Simulation summary

formula & space group & method & result \\
\hline
tetragonal NbCu8 & I4/mmm & PET-OMat-S (machine-learned potential) & Voigt–Reuss–Hill shear modulus 33.74 GPa; VRH-averaged elastic modulus E 93.76 GPa; single-crystal elastic constant C11 182.6 GPa; single-crystal elastic constant C12 99.76 GPa; single-crystal elastic constant C13 139.0 GPa; single-crystal elastic constant C33 154.4 GPa \\
rhombohedral Fe2RuB3 & R32 & PET-OMat-S (machine-learned potential) & Voigt–Reuss–Hill shear modulus 157.1 GPa; VRH-averaged elastic modulus E 399.8 GPa; single-crystal elastic constant C11 445.0 GPa; single-crystal elastic constant C12 186.0 GPa; single-crystal elastic constant C13 198.1 GPa; single-crystal elastic constant C33 609.4 GPa \\
hexagonal AuSi & P6_3/mmc & PET-OMat-S (machine-learned potential) & Voigt–Reuss–Hill shear modulus 8.64 GPa; VRH-averaged elastic modulus E 25.21 GPa; single-crystal elastic constant C11 115.5 GPa; single-crystal elastic constant C12 92.49 GPa; single-crystal elastic constant C13 91.23 GPa; single-crystal elastic constant C33 155.3 GPa \\
cubic LiYbTe2 & Fd-3m & PET-OMat-S (machine-learned potential) & Voigt–Reuss–Hill shear modulus 20.50 GPa; VRH-averaged elastic modulus E 51.42 GPa; highest zone-center phonon frequency of the computed cell 207.7 cm-1; relative energy vs. R-3m ordering 0.592 meV/atom; isotropic Poisson ratio (VRH) 0.254; aggregate compressional wave velocity V_P 3.112 km/s \\